Simulation summary

crystal & symmetry & case & theory & remark & result \\
\hline
(100) RuWO5 surface & Pmma & d_slab = 3.8 Å & r2SCAN & doubtful & density of states within about 0.2 eV of the Fermi level 0.473 states/eV per atom \\
(110) CaLaYAg surface & P4mm & d_slab = 7.7 Å & r²SCAN+D3(BJ)-ATM & - & density of states within about 0.2 eV of the Fermi level 1.121 states/eV per atom \\
(110) Ta2NbRu2Cu surface & P4mm & d_slab = 6.4 Å & HSE12s & - & density of states within about 0.2 eV of the Fermi level 0.485 states/eV per atom \\
(11-20) SrPdP surface & P6_3/mmc & d_slab = 4.1 Å & PBEsol & doubtful & density of states within about 0.2 eV of the Fermi level 0.894 states/eV per atom \\
(10-11) MgNi6Ga8 surface & R-3 & d_slab = 11.2 Å & PBEsol & - & density of states within about 0.2 eV of the Fermi level 0.379 states/eV per atom \\
W2CoPt & I4/mmm & - & HSE03+SOC & - & density of states within about 0.2 eV of the Fermi level 0.517 states/eV per atom; mean Fermi velocity 5.692 10⁵ m/s \\
(10-11) Mg4Au2Sn surface & R-3m & d_slab = 11.9 Å & HSE06 & - & density of states within about 0.2 eV of the Fermi level 0.296 states/eV per atom \\
(110) TaRu3Si2 surface & P4/mmm & d_slab = 8.2 Å & PBEsol & - & density of states within about 0.2 eV of the Fermi level 0.565 states/eV per atom \\
YHfN2 & R-3m & (11-20) surface, 4.9 Å film & r²SCAN+SOC & - & density of states within about 0.2 eV of the Fermi level 0.512 states/eV per atom \\
L12 TiAl3 & Pm-3m & (111) surface, 6.8 Å film & r²SCAN+rVV10 & - & density of states within about 0.2 eV of the Fermi level 0.516 states/eV per atom \\
(110) ZrPdIn2 surface & P4/mmm & d_slab = 4.5 Å & HISS & - & density of states within about 0.2 eV of the Fermi level 0.728 states/eV per atom \\
(10-10) FeCo3Pd2 surface & P-3m1 & d_slab = 6.8 Å & PBEsol & - & density of states within about 0.2 eV of the Fermi level 1.050 states/eV per atom; spin polarisation near the Fermi level -65.02 %; largest spin moment on one atom 2.702 μB \\
(110) BaSr2Zn surface & P4mm & d_slab = 8.5 Å & PBEsol & doubtful & density of states within about 0.2 eV of the Fermi level 1.346 states/eV per atom \\
Co2AlSi & - & (110) film, about 8 Å thick (on the ordered crystal's own axes) & GAM & doubtful: a missing or small moment may come from starting with too little spin, or none & density of states within about 0.2 eV of the Fermi level 0.911 states/eV per atom \\
(001) AgSn4Sb5 surface & I4/mmm & d_slab = 15.0 Å & PBEsol & - & density of states within about 0.2 eV of the Fermi level 0.457 states/eV per atom \\
(10-10) Y2Pt4InAl surface & P-3m1 & d_slab = 11.5 Å & OFR2 & - & density of states within about 0.2 eV of the Fermi level 0.518 states/eV per atom \\
Y3RhPd2InSn2 & Amm2 & - & HSE06 & - & density of states within about 0.2 eV of the Fermi level 0.376 states/eV per atom \\
(110) Ti4TaAl5 surface & P4/mmm & d_slab = 7.9 Å & HSE06 & - & density of states within about 0.2 eV of the Fermi level 0.654 states/eV per atom \\
(110) VSnO4 surface & I4_1md & d_slab = 6.9 Å & GAM & - & density of states within about 0.2 eV of the Fermi level 0.238 states/eV per atom; spin polarisation near the Fermi level 68.06 %; largest spin moment on one atom 1.600 μB \\
(11-20) Sc4GaAlN2 surface & P-6m2 & d_slab = 4.8 Å & PBEsol & - & density of states within about 0.2 eV of the Fermi level 0.861 states/eV per atom \\
BaMg2Ge2 & - & (100) film, about 9 Å thick & optB86b-vdW & - & density of states within about 0.2 eV of the Fermi level 0.318 states/eV per atom \\
(10-10) LuIrSn surface & P-62m & d_slab = 6.4 Å & r2SCAN & - & density of states within about 0.2 eV of the Fermi level 0.834 states/eV per atom \\
Pt4Sn & Imma & - & r²SCAN+SOC & - & density of states within about 0.2 eV of the Fermi level 0.584 states/eV per atom \\
(100) YTe2 surface & P4/nmm & d_slab = 15.3 Å & optPBE-vdW & doubtful & density of states within about 0.2 eV of the Fermi level 0.294 states/eV per atom \\